Computed values

Compound; Case; Method; Remark; ΔE‡ relative to the separated reactants [eV]; Activation barrier relative to the adsorbed state [eV]
OH-terminated amorphous SiO₂ (4.1 OH nm⁻²); "reaction [C5H9O2]* + Mo(CO)6 → [C5H9O2]Mo(CO)5* + CO at a full inhibitor layer of pivalic acid (bound by tBuCOOH + OH* → C5H9O2* + H2O; 2.8 per nm²), less one molecule per cell,, in-plane cell area 1.45 nm²"; rev-vdW-DF2//r²SCAN+rVV10; "not checked against measurements; an unconfirmed saddle; one patch of a glass that a learned potential made; the slab has a lower form"; 0.77; 1.35